Simulation summary

Task: estimate the r2SCAN+rVV10 result for the etch step (*O)4Si + HF(g) + NH3(g) → (*O)3SiF + *OH + NH3(g) (HF breaking the Si-O back bond, with NH3 as the proton's relay) on bare α-quartz SiO2(0001), closed by siloxane bridges (in-plane cell area of 1.44 nm²) (remark: the saddle covers only part of the step).
Answer: Si-F distance at the transition state (a bond that the reaction forms) 2.11 Å, N-H distance at the transition state (a bond that the reaction forms) 1.29 Å, O-H distance at the transition state (a bond that the reaction forms) 2.42 Å, fluorine–hydrogen separation in the transition state for the bond that breaks 1.14 Å, nitrogen–hydrogen separation in the transition state for the bond that breaks 1.02 Å and silicon–oxygen separation in the transition state for the bond that breaks 1.63 Å

Task: estimate the DFT-r2SCAN result for the 19 non-hydroxyl O atoms (those within 4 Å of the defect) at an O vacancy holding two H (charge 0; as one H on metal and a hydroxyl; the missing O was bonded to 3 In; nearest metals In at 2.0 Å, In at 2.1 Å, In at 2.3 Å, Zn at 3.0 Å and Zn at 3.2 Å) in amorphous InGaZnO4 (remark: not checked against measurements; a learned potential made the glass; it may ionize in a larger cell; includes a lasting rearrangement of the glass).
Answer: mean initial-state chemical shift in O 1s binding energy with respect to the same sites in the defect-free host 0.10 eV